1. CsBe2GeAs3 (space group Ama2): HSE06 calculated direct band gap 0.60 eV
2. delafossite AgAlO2 (space group R-3m): HSE06 calculated direct band gap 4.14 eV
3. CsNaMnI4 (space group I222): r2SCAN+U+rVV10 calculated direct band gap 3.95 eV
4. Li2HfCl4F2 (space group I4/mmm): HSE06 calculated direct band gap 4.42 eV